DFT results

According to transition-state theory on r2SCAN+rVV10, the reaction F* + MoOCl4 → Cl* + MoOFCl3 on HfO2 (amorphous, 6.7 surface F per nm²) (cell footprint 1.19 nm², gas pressure set to 10 Pa) (remark: this method missed its lab check on sticking probabilities; one patch of a glass that a learned potential made; the slab has a lower form; with estimated vibrations) has an Arrhenius parameter E_a for the rate constant from the adsorbed state at 250 °C of 1.21 eV, a log10 A (s⁻¹), reaction from the adsorbed state, 250 °C of 12.8, a base-10 logarithm of the unimolecular rate constant from the adsorbed state in s⁻¹ at 250 °C of 1.2, a decadic logarithm of the reverse reaction rate constant, k in s⁻¹, at 250 °C of 3.1 and a base-10 logarithm of the reactive sticking coefficient, 250 °C of -1.6.